According to DFT-PBE, a neutral Ga vacancy in a sheet of GaSe (36-atom cell) has a vertical height h between the lowest and highest atoms of 4.863 angstrom, an average outward displacement of the defect's nearest neighbors of -0.629 angstrom and a largest displacement magnitude among host-lattice atoms of 1.203 angstrom.

At the DFT-PBEsol level, a neutral Ga vacancy (site 1 of 2) in a sheet of GeGa2Te4 (28-atom cell) shows a vertical height h between the lowest and highest atoms of 10.11 angstrom, an average outward displacement of the defect's nearest neighbors of -0.026 angstrom and a largest displacement magnitude among host-lattice atoms of 0.339 angstrom.

At the r2SCAN+D3(BJ) level, a two-dimensional crystal of portlandite CaH2O2 (thickness 1 layer) shows a vertical height h between the lowest and highest atoms of 4.209 angstrom and a cell length a of 3.585 angstrom.

According to DFT (r2SCAN), Al_Ge in a sheet of SnGeSSe3 (25% Al-doped) has a vertical height h between the lowest and highest atoms of 3.207 angstrom, an avg. dopant–NN distance (6 neighbors) of 2.555 angstrom and a per-atom area change ΔA/A0 of -1.331 %.

According to DFT (r2SCAN), Vac_Mo^0 in a sheet of W2MoS6 (36-atom host supercell) has a vertical height h between the lowest and highest atoms of 3.131 angstrom, an average outward displacement of the defect's nearest neighbors of 0.073 angstrom and a largest displacement magnitude among host-lattice atoms of 0.089 angstrom.

According to DFT-PBEsol, Li substituting for Co in a sheet of CoCl2 (14.3% Li) has a vertical height h between the lowest and highest atoms of 2.814 angstrom, an avg. dopant–NN distance (6 neighbors) of 2.466 angstrom and a per-atom area change ΔA/A0 of -0.652 %.

At the r2SCAN+D3(BJ) level, a two-dimensional crystal of SiH (#164) (4 monolayers) shows a vertical height h between the lowest and highest atoms of 18.65 angstrom and a mean spacing of neighbouring layers of 4.983 angstrom.

At the DFT (r2SCAN) level, Bi_Sc^0 in a sheet of ScGeBiTe4 (28-atom host supercell) shows a vertical height h between the lowest and highest atoms of 10.92 angstrom, an average outward displacement of the defect's nearest neighbors of 0.151 angstrom and a largest displacement magnitude among host-lattice atoms of 0.292 angstrom.